Relaxed structures from a DFT study of randomly placed Zr atoms on Al sites in CuAl2 (I4/mcm); 11.9 per 100 lattice sites, or 18% of the Al sites

They can include metastable forms, forms that only their symmetry keeps from distorting, and reference structures, such as a clean host or a free molecule. Many lattices were held, and may come from another functional. Learned potentials proposed many of the starting structures, and made any amorphous part.

A periodic cell (115 Al, 70 Cu and 25 Zr atoms), relaxed in PBEsol with the lattice free:
210
Lattice="-12.0498 -5.8159 4.9339 -6.2633 12.0931 -4.9604 -2.9368 -9.0099 -12.4973" pbc="T T T"
Cu -9.26 3.162 -16.11
Al -10.087 1.103 -15.046
Zr -8.119 -0.881 -14.922
Cu -12.1 0.329 -13.832
Cu -9.04 3.019 -13.705
Cu -9.261 -3.031 -13.646
Al -12.882 -1.884 -12.664
Al -13.556 1.788 -12.561
Zr -3.989 -6.817 -12.525
Al -11.196 -4.098 -12.494
Al -5.352 -4.135 -12.492
Zr -17.188 -3.227 -12.465
Al -19.504 -1.687 -12.451
Al -10.071 -0.899 -12.473
Al -7.991 1.039 -12.545
Al -8.186 -5.096 -12.413
Zr -14.174 -4.874 -12.405
Al -7.333 -2.091 -12.429
Zr -15.501 -0.22 -12.422
Al -10.954 2.273 -12.35
Cu -17.943 -5.67 -11.324
Cu -12.133 0.236 -11.327
Cu -6.201 -6.01 -11.196
Cu -9.229 -3.111 -11.188
Cu -6.156 -0.112 -11.194
Cu -18.12 0.087 -11.157
Cu -9.012 3.002 -11.154
Cu -12.053 -6.106 -11.126
Cu -14.763 -2.621 -11.071
Al -7.415 -10.269 -10.405
Al -17.396 -7.828 -10.151
Al -14.288 -6.861 -10.082
Al -8.103 -6.924 -10.063
Al -16 -4.643 -10.072
Zr -11.575 -2.201 -10.101
Al -6.965 2.059 -10.125
Al -8.104 5.236 -10.128
Al -10.804 -7.981 -9.986
Al -4.137 -5.197 -10.011
Al -7.211 -4.059 -9.978
Al -18.979 -3.654 -10.034
Al -8.27 -1.086 -9.979
Al -10.027 1 -9.973
Al -16.085 1.318 -10.001
Al -10.153 -10.808 -9.907
Zr -13.116 -9.696 -9.868
Al -16.902 -1.725 -9.936
Al -12.996 2.39 -9.858
Al -10.973 4.234 -9.933
Zr -5.417 -8.392 -9.828
Al -10.186 -5.075 -9.844
Al -14.142 -0.565 -9.839
Al -5.245 -2.197 -9.747
Al -13.259 -4.403 -9.556
Cu -8.763 -8.874 -8.761
Cu -15.429 -8.76 -8.784
Cu -17.892 -5.807 -8.792
Cu -6.177 -0.055 -8.786
Cu -18.074 0.404 -8.772
Cu -12.15 0.361 -8.795
Cu -11.923 -11.98 -8.656
Cu -12.131 -6.436 -8.684
Cu -6.114 -5.892 -8.679
Cu -9.15 -3.124 -8.736
Cu -8.852 3.175 -8.741
Cu -15.06 3.318 -8.671
Cu -14.841 -2.773 -8.612
Al -17.143 -3.86 -7.63
Al -7.121 -2.106 -7.572
Zr -18.918 -1.781 -7.578
Zr -10.055 -0.859 -7.635
Al -8.096 1.042 -7.557
Al -17.198 2.423 -7.59
Al -8.169 7.323 -7.599
Al -13.463 -8.05 -7.455
Al -9.867 -6.89 -7.515
Zr -3.738 -6.749 -7.498
Al -8.068 -4.995 -7.457
Al -11.222 -3.776 -7.495
Al -4.089 -0.971 -7.529
Al -16.092 -0.66 -7.503
Al -14.207 1.267 -7.498
Al -10.909 2.253 -7.546
Zr -5.622 2.35 -7.522
Al -12.902 4.152 -7.518
Al -7.215 4.651 -7.51
Al -10.037 5.217 -7.509
Zr -11.145 -9.51 -7.431
Al -16.838 -7.484 -7.419
Zr -14.916 -5.575 -7.438
Al -5.062 -3.907 -7.422
Al -12.954 -1.654 -7.401
Al -13.821 -10.838 -7.336
Al -6.7 -7.789 -7.29
Cu -12.103 -6.198 -6.361
Cu -9.018 -3.062 -6.251
Cu -15.488 -2.752 -6.308
Cu -6.159 -0.126 -6.347
Cu -12.142 0.49 -6.272
Cu -8.725 3.116 -6.286
Cu -15.335 3.45 -6.278
Cu -12.198 6.345 -6.281
Cu -15.32 -8.951 -6.184
Cu -8.727 -8.819 -6.195
Cu -5.967 -5.813 -6.153
Cu -2.959 -2.923 -6.247
Cu -18.014 0.445 -6.219
Cu -6.207 6.433 -6.217
Cu -9.273 9.199 -6.209
Zr -13.322 -3.941 -5.405
Al -4.175 1.049 -5.329
Al -10.184 -4.938 -5.154
Al -8.258 -0.966 -5.175
Al -10.03 1.056 -5.181
Al -4.964 -2.014 -5.055
Al -2.126 -0.783 -5.058
Zr -14.394 -0.528 -5.073
Zr -18.473 3.266 -5.097
Zr -11.05 4.037 -5.064
Zr -5.276 4.064 -5.062
Al -10.08 7.036 -5.056
Al -14.106 -12.751 -5.017
Al -12.905 -9.739 -5.009
Al -10.835 -7.937 -5.025
Al -3.803 -4.961 -5.01
Al -6.98 -3.866 -5.037
Zr -11.191 -1.853 -4.995
Al -17.345 -1.641 -4.998
Al -16.201 1.531 -4.952
Al -13.296 2.205 -4.956
Al -13.711 4.83 -5.006
Al -14.275 -6.842 -4.942
Al -7.984 -6.711 -4.935
Al -16.204 -4.841 -4.926
Al -7.088 1.834 -4.873
Al -8.242 5.038 -4.775
Al -7.305 8.157 -4.823
Cu -12.145 -6.06 -3.914
Cu -15.336 -2.784 -3.853
Cu -6.179 -0.186 -3.914
Cu -3.034 3.02 -3.856
Cu -15.083 -9.009 -3.781
Cu -5.863 -5.87 -3.758
Cu -2.864 -2.823 -3.793
Cu -18.221 0.657 -3.834
Cu -12.164 6.384 -3.826
Cu -9.32 9.154 -3.806
Cu -9.048 -2.972 -3.718
Cu -12.056 0.367 -3.683
Cu -9.046 2.875 -3.695
Cu -15.268 3.453 -3.735
Cu -6.354 6.073 -3.681
Al -11.475 -3.98 -2.988
Al -9.976 -6.716 -2.756
Al -6.922 -2.142 -2.77
Al -13.263 -1.848 -2.824
Al -4.845 1.556 -2.811
Al -13.08 -7.895 -2.666
Al -14.242 -4.835 -2.693
Al -7.911 -4.888 -2.627
Al -4.859 -3.899 -2.616
Al -16.242 -0.7 -2.6
Zr -8.844 0.358 -2.594
Al -14.264 1.181 -2.585
Al -0.899 -1.946 -2.451
Al -2.123 0.985 -2.511
Al -17.237 2.568 -2.478
Al -4.288 5.176 -2.519
Al -11.163 8.216 -2.503
Al -4.217 -1.096 -2.434
Al -11.216 2.309 -2.385
Al -12.986 4.351 -2.409
Al -9.995 5.042 -2.432
Al -8.185 7.198 -2.428
Al -13.642 -10.601 -2.33
Zr -6.742 3.536 -2.347
Al -16.028 5.539 -2.294
Al -13.902 7.46 -2.307
Al -10.645 -1.679 -2.171
Cu -12.043 -5.94 -1.392
Cu -15.107 -2.788 -1.431
Cu -6.357 -0.095 -1.418
Cu -3.378 3.116 -1.429
Cu -15.074 3.293 -1.351
Cu -12.214 0.047 -1.3
Cu -11.956 6.322 -1.257
Cu -8.666 -2.819 -1.238
Cu -9.122 2.874 -1.168
Al -10.598 -4.161 -0.387
Al -13.242 -3.862 -0.184
Al -14.371 -0.738 -0.167
Zr -4.055 0.797 -0.156
Al -13.247 2.117 -0.156
Zr -5.867 -2.726 -0.076
Al -16.215 1.321 -0.077
Al -10.046 -6.761 -0.024
Al -1.845 -0.918 -0.021
Al -7.154 1.887 -0.042
Zr -17.292 4.256 -0.02
Al -8.011 -4.762 0.051
Al -8.427 -0.794 0.133
Al -10.321 1.073 0.078
Al -11.387 -1.77 0.356
Cu -12.037 -5.779 1.088
Cu -6.256 -0.083 1.073
Cu -12.477 0.215 1.216
Cu -9.099 -2.902 1.265
Al -11.145 -3.622 2.546
Al -13.245 -1.81 2.489
Cu -12.045 -5.706 3.502

A periodic cell (115 Al, 70 Cu and 25 Zr atoms), relaxed in PBEsol with the lattice free:
210
Lattice="-3.1059 -3.1845 -12.4557 -3.0345 -15.1017 2.2691 -15.1841 3.0504 2.4389" pbc="T T T"
Cu -6.255 -6.225 -11.179
Cu -3.073 -3.434 -11.16
Zr -11.154 -1.769 -10.315
Al -14.542 -1.7 -10.313
Al -7.025 -16.578 -10.167
Zr -5.341 -14.376 -10.164
Al -13.042 -3.962 -10.186
Al -8.29 -13.356 -10.146
Al -7.16 -10.178 -10.118
Al -10.075 -11.352 -10.049
Al -5.263 -8.19 -9.985
Al -8.319 -7.118 -9.976
Al -10.241 -5.13 -10.033
Al -7.149 -4.09 -10.032
Zr -11.528 -8.587 -9.921
Al -4.043 -5.409 -9.899
Al -5.069 -2.369 -9.923
Cu -14.824 -8.973 -8.977
Cu -8.944 -15.472 -8.933
Cu -6.417 -12.279 -8.895
Cu -12.043 -12.162 -8.904
Cu -15.393 -3.484 -8.872
Cu -18.451 -6.353 -8.804
Cu -9.142 -3.213 -8.832
Cu -2.899 -3.246 -8.762
Cu -8.987 -9.195 -8.704
Cu -12.191 -6.124 -8.704
Cu -6.211 -5.944 -8.719
Zr -13.227 -1.764 -7.903
Al -16.476 -12.863 -7.807
Zr -19.039 -14.486 -7.735
Al -7.007 -14.446 -7.72
Zr -17.282 -9.79 -7.673
Al -11.216 -3.824 -7.684
Al -11.047 -16.315 -7.576
Al -10.068 -13.377 -7.641
Al -8.308 -11.364 -7.641
Zr -14.232 -11.23 -7.601
Al -11.073 -10.166 -7.553
Zr -5.619 -9.948 -7.596
Al -10.228 -7.215 -7.578
Al -13.716 -4.607 -7.572
Al -17.422 -4.216 -7.619
Al -16.118 -1.222 -7.621
Zr -10.102 -0.949 -7.604
Al -12.79 -14.126 -7.523
Al -19.604 -8.201 -7.542
Zr -15.695 -6.587 -7.547
Al -8.382 -5.154 -7.536
Al -12.991 -8.196 -7.438
Al -7.334 -7.695 -7.422
Al -4.368 -7.176 -7.423
Al -4.658 -4.429 -7.444
Zr -6.783 -2.595 -7.449
Cu -15.088 -14.517 -6.66
Cu -8.97 -15.388 -6.471
Cu -6.204 -12.466 -6.45
Cu -18.295 -12.094 -6.374
Cu -18.448 -6.086 -6.373
Cu -15.341 -3.24 -6.365
Cu -11.953 -12.071 -6.332
Cu -8.978 -9.16 -6.28
Cu -14.957 -9.017 -6.311
Cu -3.288 -9.036 -6.305
Cu -12.274 -6.104 -6.246
Cu -6.294 -5.748 -6.192
Cu -9.275 -3.19 -6.249
Cu -2.864 -3.239 -6.218
Al -6.923 -16.397 -5.292
Al -20.253 -13.262 -5.338
Al -8.165 -13.35 -5.307
Al -16.103 -11.102 -5.311
Al -19.343 -10.015 -5.316
Al -8.192 -1.121 -5.296
Al -17.354 -14.141 -5.233
Zr -3.966 -11.447 -5.172
Al -10.058 -11.183 -5.16
Al -7.305 -10.681 -5.229
Al -11.44 -1.912 -5.235
Al -14.231 -1.09 -5.177
Al -5.152 -14.324 -5.14
Al -13.954 -12.904 -5.126
Al -13.004 -10.102 -5.095
Zr -17.221 -8.107 -5.145
Al -16.425 -5.162 -5.055
Al -10.272 -5.159 -5.098
Al -17.302 -2.285 -5.112
Al -11.058 -8.098 -5.03
Al -14.359 -6.985 -4.966
Al -13.222 -3.947 -5.028
Al -5.01 -2.316 -5.022
Al -16.136 0.939 -5.04
Zr -10.932 -14.125 -4.863
Zr -5.723 -8.35 -4.928
Al -8.295 -6.889 -4.919
Al -4.181 -5.131 -4.766
Al -7.264 -3.833 -4.807
Cu -15.285 -14.841 -4.053
Cu -8.789 -15.398 -4.003
Cu -18.206 -12.09 -3.946
Cu -15.021 -9.11 -3.858
Cu -8.956 -9.111 -3.856
Cu -3.182 -9.032 -3.887
Cu -15.364 -3.177 -3.871
Cu -9.572 -3.026 -3.878
Cu -6.211 -12.351 -3.837
Cu -12.284 -6.117 -3.846
Cu -2.96 -3.153 -3.769
Cu -12.147 0.132 -3.828
Cu -12.027 -12.01 -3.69
Cu -6.305 -5.872 -3.698
Al -13.151 -14.224 -2.874
Al -16.973 -10.2 -2.806
Al -7.604 -1.742 -2.842
Al -4.965 -16.268 -2.74
Al -6.893 -14.34 -2.659
Al -3.999 -13.118 -2.679
Al -16.13 -12.944 -2.719
Zr -9.18 -12.377 -2.718
Al -11.054 -9.915 -2.73
Al -16.339 -7.029 -2.666
Zr -13.032 -2.205 -2.694
Al -3.839 -1.053 -2.717
Al -14.127 -11.036 -2.61
Al -7.294 -10.388 -2.621
Al -4.803 -10.274 -2.648
Al -13.151 -8.17 -2.61
Al -4.257 -6.974 -2.614
Al -14.315 -5.135 -2.636
Al -17.469 -3.99 -2.617
Al -16.042 -1.113 -2.601
Al -14.17 0.913 -2.567
Al -10.156 -7.095 -2.536
Al -2.161 -5.167 -2.539
Al -11.136 -4.341 -2.516
Al -10.188 -0.946 -2.55
Al -7.135 -7.821 -2.441
Al -8.294 -5.124 -2.406
Zr -5.555 -3.54 -2.352
Cu -8.953 -15.246 -1.676
Cu -18.19 -12.098 -1.499
Cu -5.925 -0.353 -1.532
Cu -6.077 -12.158 -1.387
Cu -9.045 -9.2 -1.371
Cu -15.227 -9.074 -1.429
Cu -3.214 -8.923 -1.388
Cu -12.317 -6.23 -1.382
Cu -15.31 -3.17 -1.373
Cu -9.186 -3.119 -1.409
Cu -12.127 -11.656 -1.342
Cu -3.071 -3.023 -1.269
Cu -12.156 0.029 -1.328
Cu -6.153 -5.966 -1.188
Zr -11.189 -14.04 -0.826
Al -14.137 -13.03 -0.372
Al -5.01 -14.202 -0.317
Al -14.462 -6.986 -0.337
Al -16.397 -5.069 -0.272
Al -16.123 -11.112 -0.222
Al -3.93 -11.06 -0.172
Al -11.177 -8.249 -0.204
Al -17.297 -7.962 -0.182
Al -13.169 -4.043 -0.223
Al -11.133 -2.148 -0.165
Al -14.324 -1.187 -0.223
Zr -8.1 -1.02 -0.169
Zr -3.542 0.444 -0.156
Al -16.087 0.826 -0.167
Al -10.064 0.961 -0.172
Al -8.061 -13.261 -0.104
Al -5.215 -8.01 -0.083
Al -2.277 -6.942 -0.142
Al -4.156 -4.978 -0.069
Al -1.153 -4.248 -0.054
Al -9.986 -11.287 -0.033
Al -13.237 -9.897 -0.024
Al -8.101 -7.125 0.033
Al -1.61 -1.554 0.011
Al -6.987 -10.115 0.059
Zr -10.235 -5.211 0.054
Al -7.249 -4.04 0.101
Al -5.239 -2.125 0.146
Cu -18.157 -12.104 0.946
Cu -5.873 -12.212 1.039
Cu -12.342 -12.098 1.038
Cu -15.35 -8.956 0.973
Cu -12.545 -6.126 1.045
Cu -12.374 -0.352 1.009
Cu -9.106 -9.22 1.07
Cu -3.227 -8.974 1.055
Cu -15.299 -3.253 1.12
Cu -5.914 0.116 1.068
Cu -6.087 -6.025 1.284
Cu -9.19 -2.989 1.258
Al -10.171 -13.383 1.76
Al -14.43 -10.939 2.142
Al -10.431 -7.389 2.148
Al -16.145 -13.1 2.209
Zr -15.921 -6.477 2.188
Al -17.259 -10.029 2.321
Zr -8.17 -11.457 2.417
Al -13.178 -8.011 2.44
Al -11.162 -3.671 2.41
Al -13.455 -2.064 2.355
Al -14.21 0.83 2.377
Zr -11.267 -10.224 2.499
Al -13.75 -4.705 2.596
Cu -18.244 -12.252 3.388
Cu -15.298 -8.89 3.407
Cu -12.986 -11.986 3.677

A periodic cell (115 Al, 70 Cu and 25 Zr atoms), relaxed in PBEsol with the lattice free:
210
Lattice="12.143 -6.0255 -0.0213 -3.1156 -9.1565 12.3813 -3.0474 -9.1053 -12.3266" pbc="T T T"
Cu -2.913 -9.029 -11.119
Al 7.15 -14.117 -10.107
Al 2.119 -11.199 -9.955
Al 4.086 -13.07 -9.914
Al -1.008 -10.089 -9.744
Cu 8.933 -15.07 -8.684
Cu 2.953 -14.93 -8.699
Cu -0.044 -12.328 -8.71
Cu 6.108 -12.331 -8.606
Cu 2.948 -8.947 -8.639
Zr -2.308 -11.358 -7.475
Zr 0.942 -10.181 -7.458
Al 6.904 -10.038 -7.513
Al -1.239 -14.246 -7.394
Al 1.917 -13.046 -7.353
Zr -0.988 -8.134 -7.374
Al 6.98 -16.107 -7.283
Al 4.963 -14.163 -7.338
Al 8.199 -13.025 -7.309
Al 3.782 -11.115 -7.329
Cu 5.597 -18.38 -6.373
Cu 2.756 -15.176 -6.307
Cu 5.83 -12.003 -6.25
Cu 8.998 -15.233 -6.148
Cu -0.143 -12.328 -6.122
Cu 3.028 -9.017 -6.141
Cu 0.175 -5.884 -6.103
Al -2.363 -13.184 -5.086
Al -1.023 -10.191 -5.063
Al 7.79 -17.236 -5.006
Zr 4.893 -16.148 -5.001
Al 0.772 -14.288 -4.98
Al 3.954 -13.115 -5.007
Zr 7.992 -10.975 -4.968
Al 5.055 -9.982 -5.05
Al 0.821 -8.233 -4.957
Zr -2.085 -6.922 -4.958
Al -0.993 -4.022 -4.962
Al 6.745 -20.302 -4.94
Al 1.894 -17.109 -4.851
Al -1.194 -16.163 -4.852
Zr 6.908 -14.109 -4.915
Al 1.877 -11.31 -4.893
Al 7.063 -8.124 -4.915
Al 4.066 -7.184 -4.801
Cu 2.831 -14.989 -3.783
Cu 2.927 -9.263 -3.755
Cu -3.356 -15.189 -3.731
Cu -0.356 -12.384 -3.682
Cu 9.297 -8.994 -3.731
Cu 0.265 -5.99 -3.673
Cu 5.816 -18.309 -3.64
Cu 5.852 -11.82 -3.603
Cu -2.914 -9.22 -3.638
Al 5.034 -13.994 -2.638
Al -4.273 -13.073 -2.551
Al 8.156 -13.141 -2.552
Al 10.234 -11.183 -2.558
Al 4.96 -20.3 -2.483
Al 3.78 -17.16 -2.457
Al -5.291 -16.217 -2.543
Al 1.853 -13.054 -2.53
Zr 5.339 -8.606 -2.494
Al 11.281 -7.983 -2.503
Al -1.04 -7.88 -2.452
Al 1.864 -7.518 -2.454
Al 0.966 -3.915 -2.478
Al 1.796 -19.151 -2.378
Al -2.173 -17.15 -2.383
Zr 6.943 -16.144 -2.403
Zr 0.687 -15.913 -2.446
Al -1.605 -14.166 -2.415
Al -2.238 -11.278 -2.374
Al 3.783 -11.215 -2.426
Zr 0.678 -10.192 -2.39
Zr 8.395 -6.891 -2.395
Zr 3.692 -5.389 -2.431
Al 7.559 -10.239 -2.279
Cu 3.195 -14.976 -1.329
Cu -0.209 -18.135 -1.162
Cu -3.547 -15.129 -1.177
Cu -0.191 -12.588 -1.156
Cu 6.138 -12.045 -1.221
Cu 9.461 -9.159 -1.238
Cu -2.854 -9.132 -1.164
Cu 6.054 -6.249 -1.161
Cu 0.194 -6.038 -1.231
Cu 2.907 -3.033 -1.189
Cu 3.009 -21.139 -1.116
Cu 5.753 -18.302 -1.126
Cu 3.032 -9.259 -1.117
Al 10.271 -6.966 -0.059
Al 5.073 -4.023 -0.149
Zr 5.611 -21.652 0.01
Al 0.828 -20.225 -0.004
Zr 2.073 -17.194 0.006
Al 5.108 -16.097 -0.017
Al 7.132 -14.197 -0.046
Al 4.12 -13.06 0.002
Al 1.98 -11.304 -0.007
Al 0.905 -8.36 0.021
Al 7.127 -8.288 -0.029
Al 4.048 -7.171 -0.003
Al -1.97 -7.089 0.025
Al 8.265 -5.159 0.018
Al -0.735 -4.05 0.009
Al 1.068 -1.943 0.034
Al 7.391 -19.568 0.117
Al -2.224 -19.156 0.062
Al -4.026 -17.175 0.113
Al 8.054 -17.012 0.113
Zr -1.127 -15.861 0.107
Al 1.258 -14.282 0.088
Al 8.274 -11.223 0.097
Al -0.967 -10.305 0.082
Al 5.158 -10.083 0.147
Al 2.161 -5.129 0.104
Al 3.903 -19.265 0.242
Al -2.188 -13.065 0.217
Cu 9.356 -9.042 1.115
Cu 2.984 -21.365 1.241
Cu 3.262 -15.069 1.241
Cu 6.112 -12.193 1.213
Cu 0.085 -6.169 1.174
Cu 6.09 -6.013 1.217
Cu 3.093 -2.998 1.227
Cu -0.26 -18.202 1.291
Cu 5.972 -18.094 1.334
Cu 0.013 -12.346 1.298
Cu -2.986 -9.104 1.287
Cu 3.035 -9.146 1.287
Cu -3.365 -15.078 1.414
Al 10.055 -11.282 2.225
Al 8.203 -6.948 2.19
Al 11.37 -8.029 2.295
Al 4.022 -5.102 2.337
Al 3.883 -17.239 2.403
Al 0.86 -16.211 2.394
Al 2.265 -13.013 2.39
Al 1.013 -10.168 2.394
Al -0.919 -8.281 2.386
Al 2.068 -7.095 2.394
Al 8.041 -13.169 2.513
Al -2.009 -11.224 2.545
Al 5.116 -8.078 2.503
Al 0.925 -4.104 2.477
Al 4.909 -20.292 2.582
Zr 1.858 -19.303 2.563
Al -2.265 -17.151 2.563
Al 7.116 -16.156 2.612
Al -5.296 -16.116 2.649
Al -1.034 -14.292 2.559
Al 5.141 -14.2 2.628
Al -4.111 -12.989 2.638
Al 4.199 -11.023 2.615
Zr 7.281 -10.064 2.571
Cu 9.359 -8.73 3.514
Cu 2.857 -15.195 3.602
Cu -0.059 -6.308 3.592
Cu 5.906 -18.203 3.733
Cu 0.202 -12.231 3.699
Cu -2.914 -9.16 3.732
Cu 3.001 -9.017 3.706
Cu -3.152 -14.964 3.834
Cu 6.039 -12.177 3.779
Al 7.28 -7.745 4.56
Al 4.726 -16.214 4.845
Al 3.851 -6.953 4.821
Al 1.896 -17.255 4.866
Al 0.937 -14.355 4.873
Al 1.806 -10.78 4.935
Al 0.887 -8.201 4.918
Zr -1.278 -4.321 4.877
Al -1.174 -16.232 5.039
Zr 6.902 -14.45 5.007
Al -1.619 -13.355 5.012
Zr 3.644 -12.905 4.982
Zr -3.705 -11.504 5.009
Al -0.965 -10.26 5.013
Al -2.099 -7.185 4.963
Al 6.933 -20.219 5.074
Al 8.021 -11.487 5.119
Zr 5.381 -9.717 5.117
Cu 5.963 -17.972 6.14
Cu 2.857 -15.29 6.185
Cu 0.258 -12.248 6.208
Cu 2.943 -8.999 6.182
Cu -0.102 -6.302 6.173
Cu 5.914 -12.155 6.318
Cu -2.92 -9.196 6.258
Al 7.091 -16.107 7.425
Al -0.852 -14.282 7.44
Al 5.035 -14.303 7.411
Al -2.127 -11.276 7.449
Al 7.968 -13.234 7.455
Al 3.857 -11.161 7.466
Al 0.869 -10.096 7.465
Al -1.013 -8.216 7.488
Al 6.836 -10.008 7.562
Al 2.056 -13.247 7.654
Cu -0.174 -12.176 8.614
Cu 2.894 -9.059 8.578
Cu 2.977 -15.359 8.669
Cu 5.994 -12.054 8.718
Cu -3.051 -9.161 8.696
Zr 1.954 -11.202 9.932
Al -0.982 -10.129 9.885
Zr 3.963 -13.195 10.002
Al 7.184 -13.93 10.07
Cu -2.98 -9.102 11.162
